First-principles data

| Compound | Symmetry | System | Functional | Remark | Result |
|---|---|---|---|---|---|
| Sc4Pd2CuGa | R-3m | substitutional Al on the Ga site (Al_Ga), 1 in 4 | HSE | - | substitution energy 0.37 eV |
| Mn3Zn2Ga2 | C2/m | neutral vacant Ga site (Va_Ga), 28-atom cell, from the pure elements | GGA-PBEsol | - | formation energy 2.20 eV |
| Li2BaAs2 | I4/mmm | (100) surface, 11.2 Å film | GGA-PBEsol | - | ionization potential 2.69 eV |
| V5Mo2 | - | (100) surface slab, about 9 Å thick ({332} on the underlying cubic axes) | r²SCAN | - | work function 3.82 eV |
| Ta2WVS8 | P3m1 | P substituting for S (site 6 of 8), 1 in 24 | HSE06+D3(BJ) | - | largest spin moment on one atom 1.131 μB |
| Ta3NbCo2Si4 | C2 | - | r²SCAN | - | density of states within about 0.4 eV of the Fermi level 0.554 states/eV per atom; shear modulus (Hill average) 144.8 GPa; Young's modulus (Hill average) 360.7 GPa; energy of mixing from Nb2CoSi2 and Ta2CoSi2 in the Immm structure -0.830 meV/atom; Poisson's ratio (Hill average) 0.245; longitudinal speed of sound in a polycrystal 6.434 km/s |
| MgCd3Zn2O6 | Pm | substitutional Fe on the Zn site (Fe_Zn) (site 1 of 2), 1 in 4 | WC | doubtful: it includes the strain energy of another functional's geometry | substitution energy 0.80 eV |
| SnGe3Te4 | R3m | substitutional Bi on the Sn site (Bi_Sn), 1 in 4 | HSE | - | calculated widest gap near the Fermi level 0.250 eV; calculated gap between filled and empty levels 0.000 eV |